Calculated properties

SiOCH model surface of methylated a-SiO2 (2.8 Si-CH3/nm², 1.4 OH/nm²), reaction O-H* + Ru(acac)2(CO)2 → O-Ru(acac)(CO)2* + Hacac (Ru(acac)2(CO)2 = bis(acetylacetonato)dicarbonylruthenium) at a full inhibitor layer of acetic acid (bound by AcOH + OH* → C2H3O2* + H2O; 0.7 per nm²), lateral cell area 1.45 nm², under 10 Pa of gas by transition-state theory on rev-vdW-DF2//r2SCAN+rVV10 (remark: not checked against measurements; from a constrained structure, not a true saddle; one patch of a glass that a learned potential made; the slab may have a lower form; the top may be a constrained point on the way into the layer; with estimated vibrations) -> log10 of the reverse rate constant in s⁻¹ at 250 °C 8.5, lg of the reactive collision probability at the surface at 250 °C -18.7
Cu(111) (clean surface), TiBr4 adsorbed on a full inhibitor layer of butanethiol (bound by BuSH → C4H9S* + ½ H2; 6.1 per nm²), 1.48 nm² supercell by rev-vdW-DF2//r2SCAN+rVV10 (remark: not checked against measurements) -> non-dissociative adsorption energy (negative if bound) -0.51 eV
amorphous Al2O3 bearing 7.2 fluorine atoms per square nanometer, reaction MoCl5 → MoCl4* + Cl*, 1.11 nm² supercell by optB88-vdW//r2SCAN+rVV10 (remark: not checked against measurements; one patch of a glass that a learned potential made; the slab has a lower form) -> ΔE_rxn (separated reactants → adsorbed products) -1.04 eV
bare TiN(100), reaction Ru(tmm)(CO)3 → Ru(tmm)(CO)2* + CO* (Ru(tmm)(CO)3 = tricarbonyl(trimethylenemethane)ruthenium) at a full inhibitor layer of iodoethane (bound by EtI → C2H5* + I*; 1.7 per nm²), less one molecule per cell,, 1.78 nm² cell by rev-vdW-DF2//r2SCAN+rVV10 (remark: not checked against measurements; an unconfirmed saddle; its electronic state is in doubt) -> energy of the transition state with respect to the separated reactants -0.17 eV, activation energy from the adsorbed state 0.71 eV, E_TS(inhibited) − E_TS(uninhibited), each at its best site 0.13 eV
W(110) (clean surface), reaction Si(OH)(OtBu)3 → Si(OH)(OtBu)2* + OtBu* (Si(OH)(OtBu)3 = tris(tert-butoxy)(hydroxy)silane) at a full inhibitor layer of (dimethylamino)trimethylsilane (bound by SiMe3(NMe2) → SiC5H14N* + ½ H2; 2.0 per nm²), less one molecule per cell,, lateral cell area 1.48 nm², under 10 Pa of gas by transition-state theory on r2SCAN+rVV10 (remark: not checked against measurements; an unconfirmed saddle; the product can fall back, so it assumes a further step that takes 1 s; with estimated vibrations) -> log10 of the net rate per site in s⁻¹ at 150 °C, ignoring competing reactions -13.0, log10 of the net rate per site in s⁻¹ at 250 °C, ignoring competing reactions -12.8, log10 of the net rate per site in s⁻¹ at 350 °C, ignoring competing reactions -13.4
amorphous TiO2 with 4.1 OH per nm² after the reaction O-H* + MoCp2H2 → O-MoH(C5H5)2* + H2, reaction MoH(C5H5)2* + H2 → MoH2(C5H5)2* + H* (with that H on an atom that held the fragment, and then MoC10H12 leaves to the gas), 1.46 nm² supercell by HSE06-D3(BJ)//r2SCAN+rVV10 (remark: not checked against measurements; an approximate top, which may be no true saddle; one patch of a glass that a learned potential made) -> activation energy from the adsorbed state 0.58 eV, energy of the transition state with respect to the separated reactants 0.47 eV
amorphous MoO3 with 4.1 OH per nm² (a model of molybdenum's native oxide), MoCl5 adsorbed on a full inhibitor layer of (dimethylamino)trimethylsilane (bound by SiMe3(NMe2) + H* → SiC3H9* + C2H7N; 2.7 per nm²), 1.46 nm² cell, gas at 10 Pa by transition-state theory on r2SCAN+rVV10 (remark: not checked against measurements; a surface atom is drawn up, over an unknown barrier; one patch of a glass that a learned potential made; with estimated vibrations) -> log10(equilibrium coverage) of the molecularly adsorbed species at 400 °C, as a fraction of sites and with reactions neglected -9.1
β-Si3N4(0001) with 6.0 OH and 6.0 NH per nm², carrying the product of O-H* + Mo(PhEt)2 → O-Mo(PhEt)(PhEt·H)*, reaction Mo(PhEt)(PhEt·H)* + H2 → MoH(PhEt)(PhEt·H)* + H* (with that H on an atom that held the fragment), 1.50 nm² supercell by r2SCAN+rVV10 (remark: not checked against measurements; a product has no bond to the surface, and might desorb; other bonds change too; the reference surface relaxed to a lower form; the slab has a lower form; the surface rearranged as it relaxed) -> ΔE_rxn (separated reactants → adsorbed products) -0.55 eV
amorphous HfO2 surface bearing 6.7 OH groups per nm², reaction Hf(NEtMe)4 → HfC12H32N4(H)* (in which the surface's O-H bond parts, with what it took from the surface in brackets; Hf(NEtMe)4 = tetrakis(ethylmethylamido)hafnium) at a full inhibitor layer of butylphosphonic acid (bound by BuPO3H2 + OH* → PC4H10O3* + H2O; 3.3 per nm²), less one molecule per cell,, lateral cell area 1.19 nm², under 10 Pa of gas by transition-state theory on rev-vdW-DF2//r2SCAN+rVV10 (remark: not checked against measurements; from a constrained structure, not a true saddle; one patch of a glass that a learned potential made; the product can fall back, so it assumes a further step that takes 1 s; with estimated vibrations) -> log10 of the net rate per site in s⁻¹ at 150 °C, ignoring competing reactions 0.2, log10 of the net rate per site in s⁻¹ at 250 °C, ignoring competing reactions -3.4, log10 of the net rate per site in s⁻¹ at 350 °C, ignoring competing reactions -5.8
Ru(0001) (clean surface), reaction RuO4 → RuO3* + O* at a full inhibitor layer of octylphosphonic acid (bound by OctPO3H2 → PC8H18O3* + ½ H2; 5.7 per nm²), lateral cell area 1.57 nm², under 10 Pa of gas by transition-state theory on rev-vdW-DF2//r2SCAN+rVV10 (remark: not checked against measurements; from a constrained structure, not a true saddle; its electronic state is in doubt; the top may be a constrained point on the way into the layer; with estimated vibrations) -> log10 of the forward rate constant from the adsorbed state (s⁻¹) at 250 °C -17.6
OH-terminated wurtzite ZnO(0001) with a bridging hydroxyl density of 5.6 nm⁻², tetrakis(dimethylamido)hafnium adsorbed on a full inhibitor layer of butanethiol (bound by BuSH + OH* → C4H9S* + H2O; 5.5 per nm²), 1.44 nm² supercell by r2SCAN+rVV10 (remark: not checked against measurements; the polar slab has an unscreened field) -> non-dissociative adsorption energy (negative if bound) -0.56 eV
wurtzite-type CoO(0001) surface with a bridging OH coverage of 5.7 nm⁻² (model of the native oxide of Co), reaction [C4H9S]* + Ru(tmm)(CO)3 → [C4H9S]Ru(tmm)(CO)2* + CO (Ru(tmm)(CO)3 = tricarbonyl(trimethylenemethane)ruthenium) at a full inhibitor layer of butanethiol (bound by BuSH + OH* → C4H9S* + H2O; 5.7 per nm²), lateral cell area 1.40 nm², under 10 Pa of gas by transition-state theory on r2SCAN+rVV10 (remark: not checked against measurements; from a constrained structure, not a true saddle; with estimated vibrations) -> Arrhenius activation energy E_a with the adsorbed state as initial state, T = 250 °C 6.27 eV, lg(A/s⁻¹) for the forward reaction of the adsorbed reactant, T = 250 °C 13.0, log10 of the forward rate constant from the adsorbed state (s⁻¹) at 250 °C -47.3, lg of the reactive collision probability at the surface at 250 °C -62.4
bare Co(0001), reaction Ru(EtCp)2 → C14H17Ru* + H* (by C-H scission; Ru(EtCp)2 = bis(ethylcyclopentadienyl)ruthenium) at a full inhibitor layer of butylphosphonic acid (bound by BuPO3H2 → PC4H10O3* + ½ H2; 5.4 per nm²), 1.47 nm² cell by optB88-vdW//r2SCAN+rVV10 (remark: not checked against measurements; a structure isn't fully relaxed; a surface atom is drawn up, over an unknown barrier; from a constrained structure, not a true saddle; the inhibitors move aside, over an unknown barrier) -> energy of the transition state with respect to the separated reactants 4.97 eV, activation energy from the adsorbed state 5.64 eV, E_TS(inhibited) − E_TS(uninhibited), each at its best site 5.42 eV
Si0.5Ge0.5(100):OH,H with OH on Si and H on Ge in each dimer, alternating sides along the row, MoCl5 adsorbed on a full inhibitor layer of (dimethylamino)trimethylsilane (bound by SiMe3(NMe2) + H* → SiC3H9* + C2H7N; 3.3 per nm²), less one molecule per cell,, 1.22 nm² supercell by transition-state theory on HSE06-D3(BJ)//r2SCAN+rVV10 (remark: not checked against measurements; an electron may have moved between the precursor and the surface; its electronic state is in doubt; one random arrangement of the alloy; with estimated vibrations) -> activation energy for molecular desorption from the Arrhenius equation at 400 °C 0.99 eV, log10 of the molecular desorption rate constant in s⁻¹ at 250 °C 6.8, log10 of the molecular desorption rate constant in s⁻¹ at 400 °C 9.0, log10 of the molecular desorption rate constant in s⁻¹ at 550 °C 10.3
Si(100)-(2×1), with one H on each dimer atom, carrying the product of Mo(cht)(CO)3 → Mo(cht)(CO)2* + CO, reaction Mo(cht)(CO)2* + H2 → Mo(cht)(CO)(H2)* + CO, 1.18 nm² supercell by rev-vdW-DF2//r2SCAN+rVV10 (remark: not checked against measurements) -> ΔE_rxn (separated reactants → adsorbed products) 1.20 eV, net reaction energy with reactants and products at infinite separation 1.35 eV, product desorption energy 0.15 eV
Mo(110) (clean surface), reaction Ru(cymene)(chd) → Ru(chd)* + cymene* (Ru(cymene)(chd) = (1,3-cyclohexadiene)(p-cymene)ruthenium), lateral cell area 1.12 nm², under 10 Pa of gas by transition-state theory on r2SCAN+rVV10 (remark: this method missed its lab check on sticking probabilities; a by-product's leaving isn't counted; a higher saddle may lie on the way; crowded by its periodic images; the adsorbed molecule has a nearly broken bond; the product can fall back, so it assumes a further step that takes 1 s; with estimated vibrations) -> log10 of the net rate per site in s⁻¹ at 150 °C, ignoring competing reactions -20.6, log10 of the net rate per site in s⁻¹ at 250 °C, ignoring competing reactions -16.3, log10 of the net rate per site in s⁻¹ at 350 °C, ignoring competing reactions -13.4, log10 of the net rate per site in s⁻¹ at 450 °C, ignoring competing reactions -11.3